{"compound": "tetragonal yttrium thiophosphate (YPS₄)", "space_group": "I-4", "system": "lattice parameters set to InPS₄ values", "method": "DFT-PBE", "elastic modulus C11 [GPa]": 30.86, "elastic modulus C12 [GPa]": 16.99, "elastic modulus C13 [GPa]": 15.46, "elastic modulus C33 [GPa]": 9.01, "elastic modulus C44 [GPa]": 3.23}
{"compound": "La2NiAlO6", "space_group": "R-3", "method": "PET-OMat-S (machine-learned potential)", "elastic modulus C11 [GPa]": 198.8, "elastic modulus C12 [GPa]": 147.8, "elastic modulus C13 [GPa]": 90.87, "elastic modulus C33 [GPa]": 278.8, "elastic modulus C44 [GPa]": 0.55}
{"compound": "PbZnTe2", "space_group": "P-4m2", "method": "DFT (LDA)", "remark": "doubtful: the cell is unstable against strain in DFT", "elastic modulus C11 [GPa]": 47.42, "elastic modulus C12 [GPa]": 23.59, "elastic modulus C13 [GPa]": 37.01, "elastic modulus C33 [GPa]": 64.53, "elastic modulus C44 [GPa]": -22.37}
{"compound": "platinum (Pt)", "method": "GFN1-xTB (tight binding)", "elastic modulus C11 [GPa]": 194.8, "elastic modulus C12 [GPa]": 193.9, "elastic modulus C44 [GPa]": -32.93, "measured": "C11 = 346.7 GPa (cubic, single crystal), C12 = 251 GPa (fcc), C44 = 76.5 GPa (fcc)"}
{"compound": "PdSi2", "space_group": "I4/mcm", "method": "SevenNet-0 (machine-learned potential)", "elastic modulus C11 [GPa]": 178.4, "elastic modulus C12 [GPa]": 172.6, "elastic modulus C13 [GPa]": 67.44, "elastic modulus C33 [GPa]": 141.6, "elastic modulus C44 [GPa]": -2.83}
{"compound": "rhombohedral AlSbZn₆", "space_group": "R-3m", "method": "PET-OMAD-S (machine-learned potential)", "elastic modulus C11 [GPa]": 82.41, "elastic modulus C12 [GPa]": 82.42, "elastic modulus C13 [GPa]": 53.20, "elastic modulus C33 [GPa]": 73.79, "elastic modulus C44 [GPa]": 0.30}
{"compound": "CaZrO3", "space_group": "P4mm", "method": "SevenNet-0 (machine-learned potential)", "remark": "doubtful: the cell is unstable against strain in DFT", "elastic modulus C11 [GPa]": 200.9, "elastic modulus C12 [GPa]": 48.05, "elastic modulus C13 [GPa]": 75.92, "elastic modulus C33 [GPa]": 62.07, "elastic modulus C44 [GPa]": -22.85}
{"compound": "tetragonal cobalt metal (Co)", "space_group": "I4/mmm", "method": "DFT-PBEsol", "remark": "doubtful: the cell is unstable against strain in DFT", "elastic modulus C11 [GPa]": 218.7, "elastic modulus C12 [GPa]": 276.2, "elastic modulus C13 [GPa]": 208.7, "elastic modulus C33 [GPa]": 295.6, "elastic modulus C44 [GPa]": 157.3}